compound  space group  theory  remark  highest optical phonon frequency at Γ [cm⁻¹]
CaVO$_2$H  P4/mmm  GGA-PBEsol  not the ground state; doubtful; without LO-TO splitting  1734
PbCdSn$_2$Te$_4$ (lead cadmium tin telluride)  C2/m  GGA-PBEsol  without LO-TO splitting  116